Simulation summary

Q: What does B2GP-PLYP-D3(BJ)//ωB97X-D3(BJ) give for the gas-phase dissociative electron attachment e⁻ + Cu(NEtMe) → Cu + NEtMe⁻ (remark: not checked against measurements)?
A: The thermochemical threshold energy at 0 K is 1.39 eV.

Task: estimate the r2SCAN-D4//ωB97X-D3(BJ) result for dissociative ionization of gaseous W(CO)4(PH3) to W(CO)4⁺ + PH3 + 2e⁻ by electron impact (remark: not checked against measurements).
Answer: thermochemical threshold energy at 0 K 9.99 eV

Task: estimate the r2SCAN-D4//ωB97X-D3(BJ) result for the gas-phase dissociative electron attachment e⁻ + pyrazole → C3H3N2⁻ (SMILES C1=C[N]N=C1) + H (remark: not checked against measurements).
Answer: thermochemical threshold energy at 0 K 1.73 eV

Task: estimate the B2GP-PLYP-D3(BJ)//ωB97X-D3(BJ) result for electron ionization of gaseous GeO(OH)2 with neutral loss of GeO(OH) to leave OH⁺ and 2 free electrons (remark: not checked against measurements).
Answer: thermochemical threshold energy at 0 K 17.03 eV

Task: estimate the ωB97M-V//ωB97X-D3(BJ) result for the formation of the AsH2AsH⁺/H⁻ ion pair in electron collisions with free As2H4 molecules (parent molecule: diarsane) (remark: not checked against measurements).
Answer: thermochemical threshold energy at 0 K 10.47 eV

Task: estimate the CCSD(T)//ωB97X-D3(BJ) result for the gas-phase ion-pair formation e⁻ + CdBr → Cd⁺ + Br⁻ + e⁻ (remark: not checked against measurements).
Answer: thermochemical threshold energy at 0 K 7.07 eV

Q: What does PBE0-D3(BJ)//ωB97X-D3(BJ) give for the gas-phase dissociative ionization e⁻ + MoFCl2 → MoFCl⁺ + Cl + 2 e⁻ (remark: not checked against measurements)?
A: The thermochemical threshold energy at 0 K is 12.79 eV.

Q: What does PBE0-D3(BJ)//ωB97X-D3(BJ) give for the gas-phase ion-pair formation e⁻ + InMe2(O2CH) → InMe(O2CH)⁺ + CH3⁻ + e⁻ (remark: not checked against measurements)?
A: The thermochemical threshold energy at 0 K is 9.52 eV.

Q: What does r2SCAN-D4//ωB97X-D3(BJ) give for the gas-phase ion-pair formation e⁻ + SbCl2(NHMe) → SbCl2⁻ + NHMe⁺ (rearranged) + e⁻ (remark: not checked against measurements; a ground state's spin is unsure)?
A: The thermochemical threshold energy at 0 K is 6.90 eV.

Task: estimate the B2GP-PLYP-D3(BJ)//ωB97X-D3(BJ) result for dissociative electron attachment to gas-phase NCl2Br yielding Br⁻ and NCl2 (remark: not checked against measurements).
Answer: thermochemical threshold energy at 0 K -2.24 eV

Task: estimate the r2SCAN-D4//ωB97X-D3(BJ) result for the gas-phase dissociative ionization e⁻ + AlMe2Br → AlMe2 + Br⁺ + 2 e⁻ (remark: not checked against measurements).
Answer: thermochemical threshold energy at 0 K 16.34 eV

Task: estimate the r2SCAN-D4//ωB97X-D3(BJ) result for the gas-phase ion-pair formation e⁻ + Mo(iPrCp)H → Mo(iPrCp)⁺ (rearranged) + H⁻ + e⁻ (remark: not checked against measurements; a ground state's spin is unsure).
Answer: thermochemical threshold energy at 0 K 7.98 eV

Q: What does PBE0-D3(BJ)//ωB97X-D3(BJ) give for the gas-phase dissociative ionization e⁻ + GaMe2(AsH3) → GaMe(AsH3)⁺ + CH3 + 2 e⁻ (remark: not checked against measurements)?
A: The thermochemical threshold energy at 0 K is 8.49 eV.

Q: What does CCSD(T)//ωB97X-D3(BJ) give for electron ionization of gaseous SiH2(C2H4) with neutral loss of SiH2 to leave C2H4⁺ and 2 free electrons (remark: not checked against measurements)?
A: The thermochemical threshold energy at 0 K is 12.32 eV.

Q: What does ωB97M-V//ωB97X-D3(BJ) give for electron ionization of gaseous Cu(CO)2 with neutral loss of Cu(CO) to leave CO⁺ and 2 free electrons (remark: not checked against measurements)?
A: The thermochemical threshold energy at 0 K is 15.21 eV.

Q: What does PBE0-D3(BJ)//ωB97X-D3(BJ) give for electron ionization of gaseous CH3CF2CH3 with neutral loss of CH3CF2 to leave CH3⁺ and 2 free electrons (parent molecule: 2,2-difluoropropane)?
A: The thermochemical threshold energy at 0 K is 13.89 eV.

Task: estimate the CCSD(T)//ωB97X-D3(BJ) result for the gas-phase dissociative ionization e⁻ + SnMe2F2 → SnMe2F⁺ + F + 2 e⁻ (remark: not checked against measurements).
Answer: thermochemical threshold energy at 0 K 12.37 eV

Q: What does ωB97M-V//ωB97X-D3(BJ) give for dissociative electron attachment to gas-phase OsO2 yielding O⁻ and OsO (remark: not checked against measurements; a ground state's spin is unsure; spin-contaminated; lacks the spin-orbit correction)?
A: The thermochemical threshold energy at 0 K is 4.87 eV.

Q: What does ωB97M-V//ωB97X-D3(BJ) give for the gas-phase dissociative electron attachment e⁻ + IrCp(CO)(PH3) → IrCp(CO)⁻ + PH3 (remark: not checked against measurements)?
A: The thermochemical threshold energy at 0 K is 0.89 eV.

Q: What does r2SCAN-D4//ωB97X-D3(BJ) give for the gas-phase dissociative electron attachment e⁻ + SiH2(NHtBu) → SiH(NHtBu) + H⁻ (remark: not checked against measurements)?
A: The thermochemical threshold energy at 0 K is 1.67 eV.

Q: What does PBE0-D3(BJ)//ωB97X-D3(BJ) give for the gas-phase dissociative electron attachment e⁻ + LaCl2(OiPr) → LaCl(OiPr)⁻ + Cl (remark: not checked against measurements)?
A: The thermochemical threshold energy at 0 K is 4.39 eV.

Task: estimate the B2GP-PLYP-D3(BJ)//ωB97X-D3(BJ) result for the electron-attachment-induced fragmentation of vapor-phase AsF5 into AsF4⁻ and neutral F (remark: not checked against measurements).
Answer: thermochemical threshold energy at 0 K -0.12 eV

Task: estimate the PBE0-D3(BJ)//ωB97X-D3(BJ) result for the electron-induced loss of a singly charged chlorine cation from gas-phase MoSCl2 leaving neutral MoSCl and 2 free electrons (remark: not checked against measurements).
Answer: thermochemical threshold energy at 0 K 17.08 eV

Q: What does r2SCAN-D4//ωB97X-D3(BJ) give for the electron-attachment-induced fragmentation of vapor-phase CrCl3 into CrCl2⁻ and neutral Cl (remark: not checked against measurements)?
A: The thermochemical threshold energy at 0 K is 0.74 eV.

Q: What does PBE0-D3(BJ)//ωB97X-D3(BJ) give for dissociative electron attachment to gas-phase SnH3(SH) yielding H⁻ and SnH2(SH) (remark: not checked against measurements)?
A: The thermochemical threshold energy at 0 K is 2.39 eV.

Task: estimate the CCSD(T)//ωB97X-D3(BJ) result for the gas-phase dissociative electron attachment e⁻ + CH2=C=O → CHCO⁻ + H (parent molecule: ketene) (remark: not checked against measurements).
Answer: thermochemical threshold energy at 0 K 2.21 eV

Task: estimate the CCSD(T)//ωB97X-D3(BJ) result for the gas-phase dissociative electron attachment e⁻ + Et2S → CH3CH2S⁻ + C2H5 (parent molecule: diethyl sulfide) (remark: not checked against measurements).
Answer: thermochemical threshold energy at 0 K 1.14 eV

Task: estimate the CCSD(T)//ωB97X-D3(BJ) result for the gas-phase dissociative ionization e⁻ + iPr → CH3CH + CH3⁺ + 2 e⁻ (parent molecule: isopropyl radical) (remark: not checked against measurements; a ground state's spin is unsure).
Answer: thermochemical threshold energy at 0 K 13.96 eV

Task: estimate the ωB97M-V//ωB97X-D3(BJ) result for the gas-phase dissociative electron attachment e⁻ + XeF4 → XeF3 + F⁻ (remark: not checked against measurements; unsure, as CCSD(T) disagrees).
Answer: thermochemical threshold energy at 0 K -1.19 eV

Task: estimate the PBE0-D3(BJ)//ωB97X-D3(BJ) result for the gas-phase reaction e + TaO → Ta⁺ + O + 2e (remark: not checked against measurements; an atom's spin-orbit lowering may be too small).
Answer: thermochemical threshold energy at 0 K 15.16 eV

Task: estimate the r2SCAN-D4//ωB97X-D3(BJ) result for H-atom loss on electron ionization of gaseous CH3Cl (products: CH2Cl⁺ + H + 2 e⁻).
Answer: thermochemical threshold energy at 0 K 12.91 eV

Q: What does PBE0-D3(BJ)//ωB97X-D3(BJ) give for the gas-phase dissociative electron attachment e⁻ + SiF3(SH) → SiF3⁻ + SH (remark: not checked against measurements)?
A: The thermochemical threshold energy at 0 K is 1.74 eV.